Calculated properties

| formula | space group | theory | isochoric specific heat at 298 K [J/(g K)] |
|---|---|---|---|
| KNaZnO<sub>2</sub> | C2/c, No. 15 | DFT (r2SCAN) | 0.679 |
| cesium manganese chloride | R-3m, No. 166 | r2SCAN+U+rVV10 | 0.407 |
| calcium selenate | I4<sub>1</sub>/a, No. 88 | DFT (r2SCAN) | 0.597 |
| NaCr<sub>3</sub>O<sub>8</sub> | C2/m, No. 12 | r2SCAN+U | 0.698 |
| minyulite (KAl<sub>2</sub>(PO<sub>4</sub>)<sub>2</sub>(OH)·4H<sub>2</sub>O) | - | r2SCAN+rVV10 | 0.946 |
| MnNb4O12 | P1 | r2SCAN+U | 0.506 |
| KCeS2 | R-3m | r2SCAN+rVV10 | 0.388 |
| K3EuV2O8 | P21/m | DFT (r2SCAN) | 0.554 |
| EuCl<sub>3</sub>·6H<sub>2</sub>O | P2/c, No. 13 | r2SCAN+rVV10 | 0.862 |
| ZnInGaSeS<sub>3</sub> | P1, No. 1 | DFT (r2SCAN) | 0.375 |